Calculated properties

Crystal  Symmetry  Method  Result
LuCu3BeS4  Pc  HSE06  atomic volume 17.2 Å^3/atom
KBiF6  P-31c  r2SCAN  ΔH_f -2.37 eV per atom
La4Cu3MoO12  R3m  r2SCAN  ΔH_f -2.51 eV per atom
tetragonal TcTi4B2As  I4/mcm  r2SCAN  ΔH_f -0.94 eV per atom